With rev-vdW-DF2, we obtain for the band of the O-H stretch of hydrogen-bonded OH bonded to Hf (one mode per cell) at the reacting site before the step O-Hf(C5H5)(OH)2* + H2O → O-Hf(OH)3* + CpH (earlier: HfCp(NMe2)3 binds at O-H and loses NMe2 as HNMe2, then H2O replaces the grafted group's NMe2 with OH, releasing HNMe2 (twice)) on alpha-cristobalite SiO₂ (101) surface carrying 4.9 × 10¹⁴ single silanols/cm² (1.6 nm² cell) a mean bond length ⟨r⟩ of the stretching bonds of 0.979 Å.
With transition-state theory on r2SCAN+rVV10, we obtain for the etch step (*C)3CH + HF(g) → (*C)3CF + H2(g) (HF replacing H) on diamond(111), with one H on each top C atom (0.88 nm² cell) (remark: this method missed its lab check on barriers) a log₁₀ of the barrier-crossing rate (s⁻¹ per free site) from the gas phase at 25 °C and 1 Torr of -49.4, a log₁₀ of the barrier-crossing rate (s⁻¹ per free site) from the gas phase at 250 °C and 1 Torr of -26.5, a log₁₀ of the barrier-crossing rate (s⁻¹ per free site) from the gas phase at 600 °C and 1 Torr of -14.0 and a log₁₀ of the surface reaction rate constant k (s⁻¹) from the adsorbed state at 25 °C of -43.4.
Calculations on an O atom (bonded to 3 In; to 4 In without the defect; 1.81 Å from the defect) at an O vacancy (charge +2; the missing O was bonded to 2 In and 1 Ga; nearest metals In at 1.4 Å, In at 2.5 Å, Zn at 2.9 Å, Ga at 3.0 Å and Zn at 3.3 Å) in amorphous multicomponent oxide with In, Ga and Zn cations in a mole ratio of 5:1:3 with r²SCAN (remark: such values missed their lab check; a learned potential made the glass; includes a lasting rearrangement of the glass) yield a ¹⁷O quadrupolar coupling constant C_Q of 5.37 MHz and a ηQ of 0.50.
With r2SCAN with semicore states, we obtain for an O atom (bonded to 4 In at 2.14 to 2.24 Å) in amorphous In-Ga-Zn oxide (In:Ga:Zn = 3:1:1) (defect-free, quenched sample 6) (remark: such values missed their lab check; a learned potential made the glass) a ¹⁷O quadrupolar coupling constant C_Q of -1.72 MHz.